DFT results

PET-OMat-S (machine-learned potential) predicts that orthorhombic TiNbMo2 [Imm2, #44] has a lowest optical phonon at the zone centre (negative if imaginary) of 161.9 cm⁻¹.
r²SCAN predicts that a sheet of Bi2SeTe2 has a lowest optical phonon at the zone centre (negative if imaginary) of 36.99 cm⁻¹.
PET-OMat-S (machine-learned potential) predicts that orthorhombic RuCoIrSi6 [Imm2, #44] has a lowest optical phonon at the zone centre (negative if imaginary) of 98.39 cm⁻¹.
PBE+D3(BJ) predicts that trigonal CH [P-3m1, #164] (+1.5% shear deformation between [11-20] and [1-100]) has a lowest optical phonon at the zone centre (negative if imaginary) of 1123 cm⁻¹ and a mean electronic relative permittivity of 3.498.
PET-OMat-S (machine-learned potential) predicts that hexagonal Au6BSi2 [P-62m, #189] has a lowest optical phonon at the zone centre (negative if imaginary) of -35.96 cm⁻¹.
PET-OMat-S (machine-learned potential) gives orthorhombic Ta2TiCrO8 [Imm2, #44] a lowest optical phonon at the zone centre (negative if imaginary) of 103.3 cm⁻¹.
PBEsol gives rhombohedral ordered Cd0.5Zn0.5S [R3m, #160] a lowest optical phonon at the zone centre (negative if imaginary) of 55.24 cm⁻¹.
PBE+D3(BJ) gives rhombohedral As2Se3 [R-3m, #166] a lowest optical phonon at the zone centre (negative if imaginary) of 67.60 cm⁻¹.
PBEsol predicts that β-quartz SiO2 (+1.5% (0001) biaxial strain) has a lowest optical phonon at the zone centre (negative if imaginary) of -35.65 cm⁻¹.
MACE-MPA-0 (machine-learned potential) gives tetragonal rutile SnO2 (+2% equibiaxial strain in (001), other strain components zero) a lowest optical phonon at the zone centre (negative if imaginary) of 133.5 cm⁻¹.
LDA gives Na2MgZn [P63/mmc] a lowest optical phonon at the zone centre (negative if imaginary) of 56.21 cm⁻¹.
PET-OMAD-S (machine-learned potential) gives tetragonal ScNbO4 [P-4m2, #115] a lowest optical phonon at the zone centre (negative if imaginary) of -130.7 cm⁻¹.
PBEsol predicts that hexagonal ZrBeSi [P63/mmc, #194] (+0.75% (10-10) biaxial strain) has a lowest optical phonon at the zone centre (negative if imaginary) of 180.5 cm⁻¹.
LDA gives trigonal ordered In0.5Al0.5P0.5As0.5 [P3m1, #156] a lowest optical phonon at the zone centre (negative if imaginary) of 59.67 cm⁻¹.
PBE predicts that trigonal CaTiO2Te [P3m1, #156] (+6.75% shear deformation between [0001] and [1-100]) has a lowest optical phonon at the zone centre (negative if imaginary) of 89.98 cm⁻¹.
PBEsol gives L12 NbRu3 [Pm-3m, #221] a lowest optical phonon at the zone centre (negative if imaginary) of 142.5 cm⁻¹.